Calculations on a gold interstitial in melt-quenched amorphous LaAlO$_3$ (mean of the individual site values) with DFT-HSE06 (remark: this method failed its lab check; a learned potential made the glass) yield an effective Hubbard U in charge state +1 of 2.71 eV and an effective Hubbard U in charge state 0 of -0.89 eV.

With DFT-HSE06, we obtain for a vacant gallium site in Zn$_2$GaO$_2$N (Cmc2$_1$) a charge-state transition level (+3/+1) referenced to the VBM of 0.99 eV.

With DFT-r2SCAN, we obtain for the 197Au Mössbauer effect in LaNi$_3$Au$_2$ (P6/mmm) a ΔE$_Q$(Au) of -3.48 mm/s, a principal EFG component V$_{zz}$ at the Au site of -32.8 ×10²¹ V/m² and an Au quadrupolar asymmetry parameter η$_Q$ of 0.00.

Calculations on BiClTe/In2Se3-oct bilayer with HSE06 with a spin-orbit shift yield a theoretical band gap E$_g$ of In$_2$Se$_3$-oct of 1.504 eV and a theoretical band gap E$_g$ of BiClTe of 1.337 eV.

With r2SCAN+rVV10, we obtain for RbY$_6$C$_2$Br$_{12}$ (P-1) a cell volume per atom of 29 Å³ per atom.

With r2SCAN+U shifted to the HSE06 gap, we obtain for CdFe2AsO4 (C2/c) an optical constant n at 589 nm of 2.02.

Calculations on mobile electrons in Ba$_5$As$_2$OS (Cmc2$_1$) with r2SCAN + SOC (remark: The undoped crystal's own electrons and holes change the coefficient by 10 μV/K or more up to 10¹⁸ per cm³ at 900 K, and the second set's often at heavier doping and lower temperature too. Those values hang on the gap, and on giving electrons and holes the same relaxation time. r2SCAN usually makes a gap too narrow. HSE06 gives these bands a gap of 1.12 eV) yield a thermopower S with 1e+21 carriers/cm³ at 600 K of -37 uV/K.

With r2SCAN + SOC, we obtain for Sr3LaMnCrO8 (Amm2) a magnetic anisotropy constant K of 0.012 MJ/m³ and a magnetocrystalline anisotropy (MCA) of 0.0068 meV per magnetic atom.

Calculations on Ca2MgIr2 (C2/c) with DFT-r2SCAN yield a principal EFG component V$_{zz}$ at the Ir site of -17.0 ×10²¹ V/m², an Ir quadrupolar asymmetry parameter η$_Q$ of 0.74, a magnitude of the Ir quadrupole coupling constant of 336 MHz and a highest nuclear quadrupole resonance frequency of iridium of 183 MHz.

Calculations on ZnFe(O$_2$)F$_5$ (Imma) with r2SCAN+U yield a magnetic polarization J of 0.19 T.

Calculations on Ag$_5$PS$_4$Cl$_2$ (Amm2) with DFT-r2SCAN yield a root-mean-square displacement of silver atoms along a at 298 K of 0.204 Å, a √⟨u_b²⟩ of Ag at 298 K of 0.220 Å, an rms displacement of Ag along c at 298 K of 0.240 Å, a root-mean-square displacement of phosphorus atoms along a at 298 K of 0.112 Å, a √⟨u_b²⟩ of P at 298 K of 0.111 Å and an rms displacement of P along c at 298 K of 0.116 Å.

With r2SCAN + SOC, we obtain for RaFeIO$_6$ (P312) an orbital contribution to the Fe magnetic moment with spins oriented along [−0.09 0 1] of 0.015 μB and an orbital contribution to the Fe magnetic moment with spins oriented along [1 0 0.07] of 0.015 μB.

With r2SCAN with HSE06 band edges, we obtain for a lead substitutional on bismuth in BiMg$_2$O$_2$(PO$_4$) (Pnma) (at the defect's most favorable μ limit) a ΔE$_f$(q = +1) with the Fermi energy at the VBM of 0.40 eV.

Calculations on NdTeCl (P4/nmm) with DFT-HSE06 yield an undoped a-axis Seebeck coefficient at 900 K of -19 uV/K.

With r2SCAN with HSE06 band edges, we obtain for a vanadium substitutional on tellurium in PbTeO$_3$ (lead tellurite) (P4$_1$) (at the defect's most favorable μ limit) (remark: further charges may be stable) a ΔE$_f$(q = +1) with the Fermi energy at the VBM of -1.47 eV and a ΔE$_f$(q = -1) with the Fermi energy at the VBM of 5.38 eV.

Calculations on LiCu$_3$TiS$_4$ (P-43m) (structure relaxed at the r²SCAN level) with G0W0@PBE yield a theoretical direct band gap of 3.13 eV.

With r2SCAN+rVV10 shifted to the HSE06 gap, we obtain for Th2CCl3 (C2/m) a direct contribution to the absorption coefficient at 589 nm of 18 per μm.

With DFT-r2SCAN, we obtain for Lu2(CN2)3 (R-3c) (at 300 K) a median phonon mean free path for heat conduction of 46 nm and a median heat-carrier lifetime of 19 ps.

Calculations on ThTiPt4Al2 (R-3m) with DFT-r2SCAN yield a principal EFG component V$_{zz}$ at the Th site of -3.74 ×10²¹ V/m², a magnitude of the Th quadrupole coupling constant of 282 MHz and a highest nuclear quadrupole resonance frequency of thorium of 84.5 MHz.

With HSE06 + SOC, we obtain for holes in Cu2O (P21/m) a maximum power factor per unit relaxation time (PF/τ) for Seebeck magnitudes ≥ 100 μV/K at 300 K of 3.8 ×10¹⁰ W/(m K² s) and a maximum power factor per unit relaxation time (PF/τ) for Seebeck magnitudes ≥ 100 μV/K at 600 K of 13 ×10¹⁰ W/(m K² s).

With DFT-r2SCAN, we obtain for CsCrP2S7 (C2) (at 600 K) a lattice thermal conductivity (κ$_l$) along [100] of 0.92 W/m·K, a b-axis lattice thermal conductivity of 0.51 W/m·K and a lattice thermal conductivity along [001] of 0.17 W/m·K.

With r2SCAN+U, we obtain for Ca2MnCrO6 (P-1) a theoretical bandgap of 0.5 eV.

Calculations on enargite-type copper thiophosphate (structure relaxed at the r²SCAN level) with G0W0@r2SCAN, plus r2SCAN's shift by spin-orbit coupling yield a theoretical direct band gap of 2.22 eV.

With r2SCAN + SOC, we obtain for TlLuTe$_2$ (R-3m) (remark: The undoped crystal's own electrons and holes change the coefficient by 10 μV/K or more up to 10¹⁸ per cm³ at 900 K, and the second set's often at heavier doping and lower temperature too. Those values hang on the gap, and on giving electrons and holes the same relaxation time. r2SCAN usually makes a gap too narrow. HSE06 gives these bands a gap of 0.79 eV) an undoped electrical conductivity over relaxation time along the a axis at 300 K of 1.6e-05 ×10¹⁸ per Ω m s and an intrinsic c-axis conductivity normalised by the relaxation time τ at 300 K of 1.7e-05 ×10¹⁸ per Ω m s.